Computed values

| crystal | symmetry | method | result |
|---|---|---|---|
| ZrFe₄P₂ | P4₂/mnm | r²SCAN | interband ε2 (3 eV) 14; interband ε2 (5 eV) 9.1 |
| Ca₂GaSn | P2₁/m | r²SCAN | interband ε2 (3 eV) 14; interband ε2 (5 eV) 6.4 |
| Sc₄InSnC₂ | P6̄m2 | r²SCAN | interband ε2 (3 eV) 9.2; interband ε2 (5 eV) 8.2 |
| Pd₆GaAs | P4/mmm | r²SCAN | interband ε2 (3 eV) 15; interband ε2 (5 eV) 6.3 |
| SrZrRh₂ | P4/mmm | r²SCAN | interband ε2 (0.5 eV) 94; interband ε2 (0.75 eV) 46; interband ε2 (1 eV) 32; interband ε2 (1.25 eV) 20; interband ε2 (1.5 eV) 18; interband ε2 (2 eV) 12 |
| Mg₈Pd₂Si | C2/m | r²SCAN | interband ε2 (3 eV) 8.6; interband ε2 (5 eV) 3.5 |
| Y₂MgHf | P4/mmm | r²SCAN | interband ε2 (0.5 eV) 74; interband ε2 (0.75 eV) 46; interband ε2 (1 eV) 42; interband ε2 (1.25 eV) 33; interband ε2 (1.5 eV) 21; interband ε2 (2 eV) 19 |
| Ta₃InC | Cmcm | r²SCAN | interband ε2 (0.5 eV) 45; interband ε2 (0.75 eV) 35; interband ε2 (1 eV) 33; interband ε2 (1.25 eV) 31; interband ε2 (1.5 eV) 25; interband ε2 (2 eV) 21 |
| Ta2Pd9Ag | P4/mmm | r²SCAN | interband ε2 (3 eV) 23; interband ε2 (5 eV) 6.9 |
| La₂RhPt₇P | Amm2 | r²SCAN | interband ε2 (0.5 eV) 55; interband ε2 (0.75 eV) 41; interband ε2 (1 eV) 40; interband ε2 (1.25 eV) 40; interband ε2 (1.5 eV) 35; interband ε2 (2 eV) 25 |
| SrPt2Al5 | Immm | r²SCAN | interband ε2 (0.5 eV) 35; interband ε2 (0.75 eV) 33; interband ε2 (1 eV) 32; interband ε2 (1.25 eV) 32; interband ε2 (1.5 eV) 28; interband ε2 (2 eV) 15 |
| PdSnGe | F4̄3m | r²SCAN | interband ε2 (3 eV) 13; interband ε2 (5 eV) 7.0 |
| Ti₂VMo₅ | I4/mmm | r²SCAN | interband ε2 (0.5 eV) 84; interband ε2 (0.75 eV) 41; interband ε2 (1 eV) 30; interband ε2 (1.25 eV) 27; interband ε2 (1.5 eV) 26; interband ε2 (2 eV) 27 |
| Pt5Cu3 | Cmmm | r²SCAN | interband ε2 (3 eV) 11; interband ε2 (5 eV) 4.7 |
| PdAu₆Zn₂ | C2/m | r²SCAN | interband ε2 (0.5 eV) 84; interband ε2 (0.75 eV) 42; interband ε2 (1 eV) 28; interband ε2 (1.25 eV) 27; interband ε2 (1.5 eV) 18; interband ε2 (2 eV) 8.3 |
| VNiAl₂ | P4/mmm | r²SCAN | interband ε2 (3 eV) 16; interband ε2 (5 eV) 9.6 |